Simulation summary

r²SCAN+rVV10 run on BiGaO3 (R-3) finished: calculated least direct gap = 3.44 eV, calculated band gap with spin-orbit coupling = 3.25 eV